First-principles data

Compound  Case  Functional  Remark  Free surface segregation energy E_seg (bulk W substitutional reference, as-cleaved solute site, exothermic negative) [eV]
Cl at the Σ17 (530)[001] symmetric tilt grain boundary in bcc W  one solute atom per 0.88 nm²  r²SCAN  not checked against measurements  -7.24